{"formula": "hydroxylated m-ZrO₂(-111) slab carrying 4.5 bridging OH per nm²", "case": "reaction O-H* + Ru(tmm)(CO)3 → O-Ru(CO)3(tmm·H)* (Ru(tmm)(CO)3 = tricarbonyl(trimethylenemethane)ruthenium) at a full inhibitor layer of 3-hexyne (bound by hexyne + H* → C6H11*; 3.0 per nm²), supercell area 1.33 nm², p_gas = 10 Pa", "xc": "transition-state theory on ωB97M-V//r2SCAN+rVV10", "remark": "not checked against measurements; a higher saddle may lie on the way; with estimated vibrations", "Arrhenius activation energy of the surface reaction starting from the adsorbed state at 250 °C [eV]": 3.82, "base-10 logarithm of the unimolecular rate constant from the adsorbed state in s⁻¹ at 250 °C": -23.6, "lg(k_rev/s⁻¹), T = 250 °C": 4.3, "log10(forward TOF / s⁻¹) at 250 °C, without the back reaction": -33.1}
{"formula": "amorphous MoO₃ with an OH density of 4.1 nm⁻², as a model of native Mo oxide", "case": "reaction HfCp2Me2 → Hf(C5H5)2Me* + Me* (HfCp2Me2 = bis(cyclopentadienyl)dimethylhafnium), 1.46 nm² of surface per supercell", "xc": "HSE06-D3(BJ)//r2SCAN+rVV10", "remark": "not checked against measurements; one patch of a glass that a learned potential made", "energy change of reaction from isolated reactants to adsorbed products [eV]": -2.19}
{"formula": "(101)-oriented α-cristobalite SiO₂ with a single-silanol surface concentration of 4.9 × 10¹⁴ cm⁻²", "case": "surface O atom (bonded to H and Si, and to Al of the adsorbate; 0.1 Å below the adsorbate-free surface's top heavy atom) beside the adsorbed product of the step O-AlMe2* + NH3 → O-AlMe(NH2)* + CH4 (earlier: AlMe3 monomer binds at O-H and loses Me as CH4), adsorbed at an areal density of 0.61/nm²", "xc": "r2SCAN on r2SCAN+rVV10 geometries", "remark": "the product may have lower forms", "net Bader charge of the oxygen atom in the ground state [e]": -1.52, "atoms-in-molecules (AIM) charge on O with the core vacancy present and its charge counted [e]": -1.06}
{"formula": "2H-CaGe₂", "case": "r2SCAN-relaxed structure", "xc": "r2SCAN+SOC + Boltzmann transport with a constant mean free path", "remark": "the same calculation in r2SCAN missed its lab check; the mean Hall coefficient's sign depends on the scattering that is assumed", "295 K ordinary Hall coeff. (low field, B along a, − for electrons, + for holes) [×10⁻¹⁰ m³/C]": -82.7, "295 K low-field ordinary Hall coefficient (B along c, electrons negative, holes positive) [×10⁻¹⁰ m³/C]": -50.1, "ordinary Hall effect (OHE) coefficient averaged over orientations at 295 K (weak field, negative for electrons) [×10⁻¹⁰ m³/C]": -71.9}
{"formula": "dimerized Si(100) (2×1) with a monolayer of H, one on each dimer atom", "case": "C atom (in C2H4O2; bonded to 2 O and C, and to Si of the surface) of reacted acetic acid (inserted into a surface Si-Si bond), adsorbed at an areal density of 0.85/nm²", "xc": "PBEsol ΔSCF on r2SCAN+rVV10 geometries", "remark": "other products may be lower", "C 1s XPS binding energy referred to the vacuum level of the surface before adsorption and calibrated to a single measured peak [eV]": 292.00}
{"formula": "elementary step CH₃C(O)NCH₂* + O* → CH₃C(O)NCH* + OH* on Cu(111)", "xc": "rev-vdW-DF2", "remark": "this method missed its lab check", "activation barrier with respect to the separately adsorbed reactants [eV]": 0.99}
{"formula": "a 6-atom Rh cluster on bare monoclinic HfO2(-111)", "case": "unreacted with the surface", "xc": "r2SCAN+rVV10", "remark": "this method missed its lab check", "energy of the heaped or upright form less the flat-lying form [eV]": -1.11}
{"formula": "pair of neutral Ar and Ta atoms in vacuum", "case": "lowest state found, E(AB) − E(A) − E(B)", "xc": "scalar-relativistic MP2", "remark": "not checked against measurements", "pair interaction energy at an interatomic distance of 0.9 Å [eV]": 217.7}
{"formula": "monoclinic (P21/c) HfO2 with Ca on 3.12% of the cation sites and compensating vacancies on 1.56% of the O sites", "case": "clamped to the polar phase's (111) plane at +3% biaxial strain, in its own lowest orientation, one quasi-random Hf31CaO63 cell", "xc": "r2SCAN+rVV10", "density [g cm⁻³]": 10.111, "effective polar-mode frequency [1/cm]": 333}
{"formula": "the aqueous cleavage of the Ti-N bond of Ti(OOH)(OH)2-NHTi(OH)3 (a cluster model of titanium nitride in peroxide) by HF", "case": "3 further explicit waters, etchant at 1 mol/L, a path on which the metal first binds the new group", "xc": "ωB97M-V/SMD//B3LYP-D4", "remark": "this method missed its lab check; includes the metal's uptake of water; the metal may hold too few waters; forms with a further bridge, which can be much lower, were left out", "relative Gibbs energy of the pre-reactive complex (25 °C, separated reactants as zero) [kJ/mol]": 9.8, "ΔG at 25 °C from the separated reactants to the first transition state (Ti–F bond formation with hydrogen transfer) [kJ/mol]": 17.3, "ΔG of the intermediate vs. separated reactants (bond intact, new ligand other than H2O on the metal, 25 °C) [kJ/mol]": -39.0, "free energy of the second transition state (Ti–N bond breaking) relative to the isolated reactants at 25 °C [kJ/mol]": -5.8, "G(product complex) − G(separated reactants) at 25 °C [kJ/mol]": -72.1}
{"formula": "pair of neutral C and Y atoms in vacuum", "case": "lowest-energy electronic solution found", "xc": "scalar-relativistic r2SCAN", "splitting between the two lowest-energy electron configurations found (R = 0.7 Å) [eV]": 0.38, "splitting between the two lowest-energy electron configurations found (R = 0.8 Å) [eV]": 0.59, "splitting between the two lowest-energy electron configurations found (R = 0.9 Å) [eV]": 0.76, "splitting between the two lowest-energy electron configurations found (R = 1 Å) [eV]": 0.96}
{"formula": "gaseous GaMe3(PH3)", "case": "name: trimethyl(phosphine)gallium", "xc": "ωB97X-D3(BJ)", "central atom–ligand distance d(Ga–C) [Å]": 1.989, "interatomic distance d(Ga-P) [Å]": 2.593, "C–Ga–C angle [deg]": 118, "C–Ga–P angle [deg]": 97}
{"formula": "Zr-Ni-Al compound ZrNi₂Al₅", "sg": "I4/mmm, No. 139", "case": "no grain boundaries, completely diffuse surface scattering, orientation average", "xc": "r2SCAN + a Boltzmann size-effect model", "remark": "not checked against measurements; its bulk resistivity comes from a calculation that missed its lab check", "resistivity at 295 K for a film thickness of 5 nm [μΩ cm]": 36.7, "resistivity at 295 K for a film thickness of 10 nm [μΩ cm]": 26.8, "resistivity at 295 K for a film thickness of 20 nm [μΩ cm]": 21.4, "resistivity at 295 K for a film thickness of 50 nm [μΩ cm]": 18.0}
{"formula": "amorphous In-Ga-Zn oxide (In:Ga:Zn = 3:1:2)", "case": "O atom (bonded to 1 In, 1 Ga and 1 Zn; 3.61 Å from the defect) at interstitial H (charge -1; as H on metal; nearest metals In at 1.7 Å, In at 3.1 Å, In at 3.3 Å, Ga at 3.6 Å and Zn at 3.7 Å)", "xc": "LAK on r2SCAN geometries", "remark": "such values missed their lab check; a learned potential made the glass; usually not the lowest form at this charge", "¹⁷O NMR quadrupolar coupling parameter C_Q [MHz]": 4.83}
{"formula": "cubic Sc₂O₃", "case": "interstitial Cu (Cuᵢ) diffusion, path: the lowest for long-range travel, charge +1", "xc": "PBEsol", "remark": "not checked against measurements", "barrier height for migration [eV]": 0.20}
{"formula": "gaseous HfH(iPr)3", "case": "name: hydridotriisopropylhafnium", "xc": "B2GP-PLYP-D3(BJ)//ωB97X-D3(BJ)", "remark": "not checked against measurements; the ion is at best metastable", "EA (adiabatic) [eV]": -0.22, "vertical detachment energy of the anion [eV]": 0.39}